First-principles data

gas-phase ion-pair formation e⁻ + iPr → CMe2⁺ + H⁻ + e⁻, parent molecule: isopropyl radical
functional: ωB97M-V//ωB97X-D3(BJ)
remark: not checked against measurements
0 K thermochemical threshold energy: 11.08 eV

pair of neutral C and I atoms in vacuum, putative electronic ground state
functional: scalar-relativistic r²SCAN
energy of the highest occupied orbital at an internuclear distance of 0.5 Å: -2.93 eV
energy of the highest occupied orbital at an internuclear distance of 0.6 Å: -2.57 eV
energy of the highest occupied orbital at an internuclear distance of 0.7 Å: -2.01 eV
energy of the highest occupied orbital at an internuclear distance of 0.8 Å: -2.70 eV
energy of the highest occupied orbital at an internuclear distance of 0.9 Å: -3.94 eV
energy of the highest occupied orbital at an internuclear distance of 1 Å: -3.92 eV

gas-phase reaction NbO(OH)3 → NbO(OH)2 + OH
functional: a collision-limit estimate on PBE0-D3(BJ)
remark: not checked against measurements
log10(k∞,max/s⁻¹) at 200 °C: -35.2
log10(k∞,max/s⁻¹) at 300 °C: -25.8
log10(k∞,max/s⁻¹) at 400 °C: -19.3

monoclinic HfO2 [P21/c], interstitial H, net spin 0 μB at charge +1 and 1 μB at charge 0, in a metastable form at charge 0
functional: HSE06
remark: one charge is never the lowest (negative U)
charge-state transition level (0/+) referenced to the VBM: 5.47 eV
charge-state transition level (0/+) under the CBM: 0.25 eV

interstitial O in amorphous In-Ga-Zn oxide (In:Ga:Zn = 1:4:1), at a site where it rests at charge 0 as a peroxide ion, with O bonded to In at 2.17 Å, In at 2.23 Å, and O bonded to Ga at 1.93 Å, Ga at 2.02 Å, Fermi level at the conduction band minimum, against ½O2
functional: DD-PBE0
remark: a learned potential made the glass; not checked against measurements, and a related check on crystals missed; one site in one model
E_f (q = 0): 0.95 eV
E_f (q = -2): -2.26 eV

clean W(110), reaction Hf(NMe2)4 → C8H23HfN4* + H* (by C-H scission; Hf(NMe2)4 = tetrakis(dimethylamido)hafnium) at a full inhibitor layer of trimethoxy(phenyl)silane (bound by SiPh(OMe)3 → SiC9H13O3* + ½ H2; 1.3 per nm²), lateral cell area 1.48 nm², under 10 Pa of gas
functional: transition-state theory on optB88-vdW//r²SCAN+rVV10
remark: not checked against measurements; assumes that the H is carried off; other bonds change too; with estimated vibrations
log10 of the net turnover frequency in s⁻¹ at 150 °C, neglecting competing reactions: -2.1
log10 of the net turnover frequency in s⁻¹ at 250 °C, neglecting competing reactions: -3.0
log10 of the net turnover frequency in s⁻¹ at 350 °C, neglecting competing reactions: -3.5

H adlayer on the Mo(111) surface, simulation cell of 1.2 nm² in the surface plane
functional: optB88-vdW//rev-vdW-DF2
E_form per adsorbate (mean, 17.5 nm⁻², H2(g) reference): -0.42 eV

aqueous conversion of [LaCl(H2O)7]²⁺ (square antiprismatic, singlet) to [LaCl(H2O)8]²⁺ (tricapped trigonal prismatic, singlet), atom balance closed with H2O(liq)
functional: r²SCAN-D4/SMD//B3LYP-D4 with no outer waters
remark: not checked against measurements
standard free energy change ΔG° at 25 °C: -0.5 kJ mol⁻¹

reaction 2 Ru(CO)5(g) + 3 SiH4(g) → Ru2Si3(s) + 10 CO(g) + 6 H2(g)
functional: RPBE//rev-vdW-DF2
remark: this method missed its lab check, putting depositions too far uphill
reaction energy (electronic): 3.37 eV
Gibbs free energy change at 200 °C for gaseous reactants and products each at 1 bar: -4.00 eV
Gibbs free energy change at 300 °C for gaseous reactants and products each at 1 bar: -5.39 eV
Gibbs free energy change at 400 °C for gaseous reactants and products each at 1 bar: -6.78 eV

C5H8NO2⁻ binding to [Fe(H2O)6]³⁺ in water (giving [Fe(C5H9NO2)(OH)(H2O)4]²⁺ + H2O), ligand, in any protonation state: L-prolinate
functional: r²SCAN-D4/SMD//B3LYP-D4 with 12 explicit outer waters
remark: the same calculation in ωB97M-V/SMD missed its lab check; the method's mean absolute error on like measurements is 1.9 log units
log10 of the stability constant at 25 °C: 9.2

the gas-phase oxidative addition Ru(CO)4 + H2 → RuH2(CO)4
functional: r²SCAN-D4 on a saddle from the learned potential OrbMol-v2
remark: not checked against measurements; DFT didn't confirm this saddle
E_el(TS) − E_el(separated reactants) for singlet step 1 of 2: -7.5 kJ mol⁻¹
E_el(TS) − E_el(separated reactants) for singlet step 2 of 2: -54.5 kJ mol⁻¹

a-InGaZnO4 (cooling rate 270 K/ps), O atom (neighbours Ga at 1.84 Å (which has 5 O), Zn at 1.92 Å (4 O), In at 2.10 Å (5 O)), defect-free, melt-quenched sample 3, broadened by 1 eV, energy scale aligned to the experimental peak of ZnO
functional: r²SCAN with half a core hole
remark: not checked against measurements; a learned potential made the glass
O K-edge absorption intensity at the top of peak 1 of 3 (as a cross section): 1.28 Mb
cross section at the 2nd of 3 maxima in the O K-edge NEXAFS: 0.72 Mb
oxygen K-edge X-ray absorption cross section at peak 3 of 3: 0.51 Mb